MoO3·H2O [P21], element: H
functional: r2SCAN+D4
main component V_zz of the hydrogen EFG tensor: 4.00 10²¹ V/m²
field-gradient asymmetry (V_xx − V_yy)/V_zz at the H nucleus: 0.09
C_Q(²H): 0.276 MHz
²H NQR frequency ν_+: 0.213 MHz